Simulation summary

When the etch step F2(g) → F (on a further Si and a further Si) + F (on the site's own Si), with the surface's Si-Si parted (the first reaction of F2 near the Si-Ge back bond of (*Ge)2SiF2; once the site has reacted with 1 F2; Ge in place of three of the site's Si neighbours) on Si(100)(2×1)-F, one F atop each dimer atom (cell area 1.18 nm²) is calculated with transition-state theory on r2SCAN+rVV10 (remark: this method missed its lab check on barriers; another bond may react more easily; the saddle may be that of another motion), the log10 of the gas-surface reaction rate per open site in s⁻¹ at 1 Torr and 25 °C, gas phase as the initial state is 4.7, the log10 of the gas-surface reaction rate per open site in s⁻¹ at 1 Torr and 250 °C, gas phase as the initial state is 4.0, the log10 of the gas-surface reaction rate per open site in s⁻¹ at 1 Torr and 600 °C, gas phase as the initial state is 3.8, the log10 of the unimolecular rate constant in s⁻¹ at 25 °C, adsorbed state to transition state is 11.5 and the log10 of the unimolecular rate constant in s⁻¹ at 250 °C, adsorbed state to transition state is 11.7.
We ran transition-state theory on HSE06-D3(BJ)//r2SCAN+rVV10 with a ωB97M-V cluster correction on the etch step (*O)2SiF2 + ClF3(g) → (*O)SiF3 + *OClF2 (ClF3 breaking the Si-O back bond; once the site has reacted with 1 HF) on fluorine-covered α-cristobalite SiO2(101) at 4.9 F atoms/nm² (in-plane cell area of 1.63 nm²) (remark: r2SCAN+rVV10 missed its lab check on barriers; a lower path may exist) and found that its log10 of the elementary-step rate per free surface site in s⁻¹ from the gas at p = 1 Torr and T = 25 °C is -12.2, its log10 of the elementary-step rate per free surface site in s⁻¹ from the gas at p = 1 Torr and T = 250 °C is -6.8, its log10 of the elementary-step rate per free surface site in s⁻¹ from the gas at p = 1 Torr and T = 600 °C is -3.8, its common logarithm of the rate coefficient in s⁻¹ for crossing the barrier from the adsorbed state at 25 °C is -5.0, its common logarithm of the rate coefficient in s⁻¹ for crossing the barrier from the adsorbed state at 250 °C is 1.8 and its common logarithm of the rate coefficient in s⁻¹ for crossing the barrier from the adsorbed state at 600 °C is 5.5.